DFT results

| formula | system | theory | result |
|---|---|---|---|
| the transition state in the aqueous cleavage of the Zr-O bond of Zr(OH)3-OZr(OH)3 (a cluster model of ZrO2) by OH⁻ | 6 further explicit waters, etchant at 1 mol/L, hydrolysis; at this point: Zr-O breaks | B3LYP-D4/C-PCM | Zr(central)–O(leaving) bond length 3.259 Å; magnitude of the imaginary wavenumber 87 cm⁻¹ |
| first reaction intermediate formed when HF breaks the Zr-O bond of Zr(OH)3-OZr(OH)3 (a model cluster for ZrO2) in water | 4 further explicit waters, etchant at 1 mol/L, a path on which the metal first binds the new group; at this point: with the bond whole and a new group other than water on the metal | B3LYP-D4/C-PCM | Zr(central)–O(leaving) bond length 2.012 Å; new Zr–F bond length 2.005 Å; angle between the newly formed bond and the leaving-group bond 97 deg |
| fifth transition state in the aqueous cleavage of the Zr-O bond of Zr(OH)3-OSi(OH)3 (a cluster model of a silicate of Zr) by H2O2 (keeping its O-O bond) | 3 further explicit waters, etchant at 1 mol/L, a path on which the metal first binds the new group; at this point: Zr-O breaks | B3LYP-D4/C-PCM | Zr(central)–O(leaving) bond length 3.049 Å; magnitude of the imaginary wavenumber 97 cm⁻¹ |
| second intermediate in the aqueous cleavage of the Zr-O bond of ZrF3-OSi(OH)3 (a cluster model of a silicate of Zr) by HF with H3O⁺ | 3 further explicit waters, etchant at 1 mol/L, its parts already together, a path on which the metal first binds the new group; at this point: with the bond whole and a new group other than water on the metal | B3LYP-D4/C-PCM | Zr(central)–O(leaving) bond length 2.002 Å |